Computed values

NbCrN2 (P4/mmm) (ε_[001] = -0.8%, uniaxial) was studied in GGA-PBEsol, where its density of electronic states g(E) within roughly 0.2 eV on either side of the Fermi level equals 0.442 states/eV per atom, its average Fermi velocity equals 6.142 10⁵ m/s, its near-E_F spin polarization equals 1.67 %, its max. atomic spin moment m_s equals 2.077 μB, its ΔE vs. the undeformed cell equals 1.355 meV per atom and its uniaxial tensile stress (negative in compression) equals -5.699 GPa.
Within PET-OMat-S (machine-learned potential), Zr3TaN4 (R-3m) is found to have a C44 of 164.3 GPa, a ν_H of 0.297, a longitudinal wave velocity of the polycrystalline aggregate of 6.821 km/s, a v_t (polycrystal) of 3.662 km/s and an elastic Debye temperature θ_D of 535.5 K.
Within GGA-PBEsol, RuWO4 (Cmmm) ((100) biaxial strain, ε = -2.25%) is found to have a density of electronic states g(E) within roughly 0.2 eV on either side of the Fermi level of 0.434 states/eV per atom, a ΔE vs. the undeformed cell of 23.69 meV per atom and a direction-averaged in-plane stress σ_ip (positive for tension) of -16.38 GPa.
Within SevenNet-l3i5 (machine-learned potential), Ni7Au (P4/mmm) (-4.5% biaxial strain in the (001) plane) is found to have a V/N of 11.3 Å³/atom.
Within LDA, Sn4C3Ge (P3m1) (remark: doubtful: it includes the strain energy of another functional's geometry) is found to have a formation energy from the elements of 0.79 eV per atom.
Within PBE+SOC, SrSiSb (R3) is found to have a density of electronic states g(E) within roughly 0.4 eV on either side of the Fermi level of 0.426 states/eV per atom.
Li8PbO6 (octalithium plumbate) (R-3) (-3% biaxial (11-20) strain at constant perpendicular cell length) was studied in GGA-PBEsol, where its calculated smallest direct gap equals 2.977 eV.
MoSb (P63/mmc) was studied in RPBE (remark: doubtful), where its average Fermi velocity equals 3.497 10⁵ m/s.